FeSO₄ (Pmn2₁) / HISS (remark: not the ground state) / calculated energy band gap 5.8 eV